Calculated properties

At the DFT (PBEsol) level, the intermetallic Mg4Pt2Ga3(001) surface [C2/m] (film 10.9 angstroms in thickness) shows a surface energy of 1.05 J/m2.

At the r2SCAN meta-GGA level, the CSbTi2(11-20) surface [R-3m] (film 8.0 angstroms in thickness) shows a surface energy of 1.71 J/m2.

According to r2SCAN meta-GGA, the intermetallic Zr4NbPd3(110) surface [P4/mmm] (film 4.8 angstroms in thickness) has a surface energy of 1.61 J/m2.

At the HSE06 hybrid DFT level, a (101) slab of niobium tungsten silicide (Nb4WSi3) [I4/mcm] (film 6.7 angstroms in thickness) (remark: doubtful: it includes the strain energy of another functional's geometry) shows a surface energy of 2.52 J/m2.